{"formula": "CuMnF₄", "sg": "Cmmm", "xc": "DFT (r2SCAN)", "N(E) within ~0.2 eV of E_F [states/eV per atom]": 0.328, "degree of spin polarisation around E_F [%]": 100, "maximum local spin moment [μB]": 3.841}
{"formula": "ordered MoSe₀.₂₅Te₁.₇₅", "sg": "P3m1", "xc": "GLLB-SC", "average electron effective mass [m₀]": 0.78}